BiAsS3 (Pnma) by r2SCAN+rVV10 → ΔE_f -0.27 eV/atom
La11Rh4Ga9 (Cmmm) by r2SCAN → ΔE_f -0.73 eV/atom
CaMn5I12 (#12) by r2SCAN+U+rVV10 → ΔE_f -1.01 eV/atom
DyIrIn (#189) by r2SCAN → ΔE_f -0.83 eV/atom
Ti2GeSi3 (Pmmn) by revTPSS → ΔE_f -0.66 eV/atom
ordered Sr0.5Ca0.5P (#189) by r2SCAN → ΔE_f -1.27 eV/atom
HfTa2GeC2 (#194) by r2SCAN → ΔE_f -0.72 eV/atom
Fe3B2 (#127) by r2SCAN → ΔE_f -0.25 eV/atom
Fe2Pt3Al (#123) by r2SCAN → ΔE_f -0.58 eV/atom
Mn2As3O6Br (#13) by r2SCAN+U+rVV10 → ΔE_f -1.54 eV/atom
CaSb2O6 (#136) by HSE06 → ΔE_f -1.79 eV/atom
PdMo7Se16 (P1) by r2SCAN+rVV10 → ΔE_f -0.60 eV/atom
KDySe2 (#166) by r2SCAN+rVV10 → ΔE_f -2.06 eV/atom
CN (#166) by r2SCAN+rVV10 → ΔE_f 0.28 eV/atom
AlSi31C32 (P-43m), no spin by r2SCAN → ΔE_f -0.27 eV/atom
Ca3Au2Cd3 (P-62m) by r2SCAN → ΔE_f -0.57 eV/atom
Ag18NiN6Se5O18 (#143) by r2SCAN → ΔE_f -0.05 eV/atom
Cu2InAlTeS3 (#1) by r2SCAN → ΔE_f -0.67 eV/atom
Ba15CaCu16O24 (Cm) by r2SCAN → ΔE_f -1.84 eV/atom
Pt2ZnAl (#123) by r2SCAN → ΔE_f -0.86 eV/atom
SrCu2GeSe4 (#40) by HSEsol → ΔE_f -0.85 eV/atom
Mg2WO5 (#63) by r2SCANh → ΔE_f -2.65 eV/atom
Ag8Hg3Ge4RuTe8S8 (#5) by r2SCAN+rVV10 → ΔE_f -0.13 eV/atom
Zr5Ga4 (#193) by r2SCAN → ΔE_f -0.62 eV/atom
Y5HfN4 (#12) by r2SCAN → ΔE_f -1.49 eV/atom
ZnFe2V3O11 (P-1) by r2SCAN+U → ΔE_f -2.10 eV/atom
La5Sn3C (#193) by r2SCAN → ΔE_f -0.75 eV/atom
ZnInPSe (#160) by r2SCAN+rVV10 → ΔE_f -0.57 eV/atom
AgPS (#62) by r2SCAN+rVV10 → ΔE_f -0.15 eV/atom
CrVO4-III by r2SCAN → ΔE_f -2.50 eV/atom
LiGaMo2O8 (P-1) by r2SCAN → ΔE_f -2.15 eV/atom
Ti2MoPb (#123) by r2SCAN+rVV10 → ΔE_f -0.17 eV/atom